Calculated properties

optB88-vdW run on ordered K0.75Na0.25Cl in Cmmm finished: Debye temperature from elastic wave velocities = 264.7 K
vdW-DF-C09 run on CsKPdC2 in P3m1 finished: ΔHf = 0.0 eV/atom
r2SCAN meta-GGA run on oxide argyrodite Li6PO5Br finished: ΔHf = -2.4 eV/atom
HSE06 hybrid DFT run on ordered Si0.5Sn0.5 in I212121 finished: computed lowest direct bandgap = 0.785 eV